crystal	space group	case	theory	ionization potential (IP) [eV]
trigonal Sn2GeSe6	P-31m	two-dimensional structure, 2-layer	HSE06@PBE	6.3
WMoSe4	C2/m	sheet, 2 layers	r2SCAN+D3(BJ)	5.2